Simulation summary

- CH$_3$OH on CO-precovered Mo(110) (12.5 CO/nm²), 1.12 nm² cell: r²SCAN+rVV10//rev-vdW-DF2 (remark: the same calculation in rev-vdW-DF2 missed its lab check on clean surfaces) surface binding energy of the adsorbate, E$_b$ (negative if bound) -0.93 eV, change in adsorption energy relative to the clean surface (positive = weaker binding) 0.03 eV
- Si$_2$H$_6$ on Si-precovered (13.7 nm⁻²), Si-terminated NbSi$_2$(10$\bar{1}$2), 1.53 nm² cell: r²SCAN+rVV10//rev-vdW-DF2 (remark: the same calculation in rev-vdW-DF2 missed its lab check on clean surfaces; the layer has a lower arrangement that the search missed) surface binding energy of the adsorbate, E$_b$ (negative if bound) -0.42 eV
- SiH3CH3 adsorbed on Ru/Si-terminated CsCl-type RuSi(110) precovered with 6.2 CO per nm², 0.97 nm² cell: r²SCAN+rVV10//rev-vdW-DF2 (remark: the same calculation in rev-vdW-DF2 missed its lab check on clean surfaces; it may split as it lands) surface binding energy of the adsorbate, E$_b$ (negative if bound) -1.29 eV, change in adsorption energy relative to the clean surface (positive = weaker binding) 0.57 eV
- CF$_2$ adsorbate on a bare diamond(100) slab, symmetric (2×1) dimer reconstruction, coverage 0.99 per nm², intact: RPBE-D3//r²SCAN+rVV10 (remark: the same calculation in r2SCAN+rVV10 missed its lab check) adsorption energy, negative when adsorption is favourable -3.23 eV
- bare m-HfO$_2$(001) with adsorbed NO, coverage 0.95 per nm², intact: r²SCAN+rVV10 (remark: not checked against measurements; the surface is metastable, as it has a lower form; a bond of the surface opens) adsorption energy, negative when adsorption is favourable -1.21 eV
- Ru(EtCp)2 adsorbed on Ru(10-15) precovered with 11.8 H per nm², 1.69 nm² cell: rev-vdW-DF2 (remark: this method missed its lab check on clean surfaces; an adsorbate's ring lies on the surface, and has nearly left its metal; an adsorbed state may be short-lived) surface binding energy of the adsorbate, E$_b$ (negative if bound) -1.82 eV, change in adsorption energy relative to the clean surface (positive = weaker binding) 1.25 eV
- F-precovered Rh(111) (11.9 F per nm²) with adsorbed HF, 1.01 nm² cell: RPBE//rev-vdW-DF2 (remark: the same calculation in rev-vdW-DF2 missed its lab check on clean surfaces; an adsorbed state may be short-lived) surface binding energy of the adsorbate, E$_b$ (negative if bound) -0.08 eV
- Al(Me-amd)Cl$_2$ adsorbed on Al/Ru-terminated RuAl(110), Me-amd: N,N'-dimethylacetamidinate: RPBE//rev-vdW-DF2 (remark: the same calculation in rev-vdW-DF2 missed its lab check) surface binding energy of the adsorbate, E$_b$ (negative if bound) -0.14 eV, formation energy with Al(s), CH$_4$(g), NH$_3$(g), HCl(g) and H$_2$(g) as reference species 1.86 eV
- AlCl3 adsorbed on Al-terminated θ-CuAl2(001) precovered with 3.8 (Cp) per nm², 1.83 nm² cell: rev-vdW-DF2 (remark: this method missed its lab check on clean surfaces; the surface itself rearranges; the search may have missed a lower arrangement of the layer) surface binding energy of the adsorbate, E$_b$ (negative if bound) -1.27 eV
- Al(N(CH3)2)3 adsorbed on Al/Ni-terminated NiAl(110) precovered with 1.2 iPr-amd per nm², 1.64 nm² cell, iPr-amd: N,N'-diisopropylacetamidinate: rev-vdW-DF2 (remark: this method missed its lab check on clean surfaces) surface binding energy of the adsorbate, E$_b$ (negative if bound) -1.64 eV, change in adsorption energy relative to the clean surface (positive = weaker binding) 0.93 eV
- CH$_4$(ads) on (Ni,Si)-terminated NiSi(111) with CH$_3$(ads) already present at 5.2 nm⁻², 1.16 nm² cell: r²SCAN+rVV10//rev-vdW-DF2 (remark: the same calculation in rev-vdW-DF2 missed its lab check on clean surfaces) surface binding energy of the adsorbate, E$_b$ (negative if bound) -0.17 eV, change in adsorption energy relative to the clean surface (positive = weaker binding) -0.01 eV
- Pt(MeCp)Me3 adsorbed on bare θ-TaN(0001), ending in Ta, coverage 1.12 per nm², intact: rev-vdW-DF2 (remark: the same calculation in r2SCAN+rVV10 missed its lab check; partly dissociated, with a bond stretched by over 18%; the surface is metastable, as it has a lower form; at best metastable, as a reacted form is lower in r2SCAN+rVV10) adsorption energy, negative when adsorption is favourable -5.68 eV
- Zr(NMe2)4 adsorbed on bare hexagonal La2O3(0001), coverage 0.83 per nm², intact: HSE06-D3//r²SCAN+rVV10 (remark: not checked against measurements) adsorption energy, negative when adsorption is favourable -3.15 eV
- Ni(CO)$_4$ adsorbed on Ni-terminated δ-Ni$_2$Si(100) (axes b < a < c) precovered with 4.8 I per nm², 1.05 nm² cell: RPBE//rev-vdW-DF2 (remark: the same calculation in rev-vdW-DF2 missed its lab check on clean surfaces; the layer rearranges into a higher form than its reference, and a lower one may exist; it may split as it lands) surface binding energy of the adsorbate, E$_b$ (negative if bound) 0.33 eV
- SiHCl$_3$ adsorbed on the N(CH$_3$)$_2$-precovered, Si-terminated C54-TiSi$_2$(111) surface (3.7 N(CH$_3$)$_2$/nm²), 1.36 nm² cell: RPBE//rev-vdW-DF2 (remark: the same calculation in rev-vdW-DF2 missed its lab check on clean surfaces) surface binding energy of the adsorbate, E$_b$ (negative if bound) 0.25 eV
- C$_2$H$_2$(ads) on (Al,Co)-terminated CoAl(110) with Al(CH$_3$)(ads) already present at 7.7 nm⁻², 0.91 nm² cell: RPBE//rev-vdW-DF2 (remark: the same calculation in rev-vdW-DF2 missed its lab check on clean surfaces) surface binding energy of the adsorbate, E$_b$ (negative if bound) -0.60 eV, change in adsorption energy relative to the clean surface (positive = weaker binding) 1.71 eV